Calculated properties

1. Ca3SO6 [No. 148], on the lattice of Ca3SeO6: DFT (PBEsol) harmonic average of the effective mass of holes over crystal directions 2.477 m₀, VRH shear modulus G 47.33 GPa, Young's modulus E in the Hill approximation 119.7 GPa, second-order elastic constant C11 158.5 GPa, second-order elastic constant C12 44.34 GPa
2. Cd6ZnS2Se5 [No. 160], -1.2% biaxial strain in the (0001) plane: DFT (PBEsol) harmonic average of the effective mass of holes over crystal directions 0.194 m₀, strain energy Es 2.502 meV per atom, mean in-plane stress σ∥ (positive = tensile) -1.120 GPa
3. CSe2 [No. 136], at 1 GPa: HSE06+D3 (remark: doubtful) harmonic average of the effective mass of holes over crystal directions 0.727 m₀
4. C4H6N4O3Se2 [No. 2], -1.6% biaxial strain in the (100) plane: rVV10 (remark: doubtful) harmonic average of the effective mass of holes over crystal directions 4.945 m₀
5. CdPb3S3Se [Pmmm]: r2SCAN meta-GGA harmonic average of the effective mass of holes over crystal directions 0.110 m₀
6. C14H16N2Te6 [No. 2], at 4 GPa: LAK harmonic average of the effective mass of holes over crystal directions 1.298 m₀
7. Ca3WO6 [P21/c], +1.2% uniaxial strain along [100]: r2SCAN meta-GGA (remark: doubtful) harmonic average of the effective mass of holes over crystal directions 3.887 m₀
8. LaAlTiO5 [No. 15], +3% biaxial strain in the (001) plane, other dimensions held: r2SCAN meta-GGA (remark: doubtful) harmonic average of the effective mass of holes over crystal directions 4.091 m₀